Simulation summary

formula; symmetry; system; functional; result
ReRh3As4; No. 6; (001) biaxial strain, ε = -1%; GGA-PBEsol; average volume per atom 15.2 A^3/atom
Cu2AgSbSe4; No. 121; -; SevenNet-l3i5 (machine-learned potential); E_form -0.16 eV atom⁻¹
TiZrSSe3; No. 6; uniaxial strain ε = +0.5% along [001]; rev-vdW-DF2; calculated band gap 0.00 eV
InTlNa2Br4; No. 74; -; GGA-PBEsol; energy relative to the P2/m ordering with 46% unlike pairs 1.596 meV atom⁻¹